{"compound": "YAlF₆", "space_group": "Fm3̄m, cubic", "method": "HSE", "calculated Eg [eV]": 9.56}
{"compound": "AgCuPd2F8", "space_group": "C2/m", "method": "r2SCAN+U", "calculated Eg [eV]": 0.00}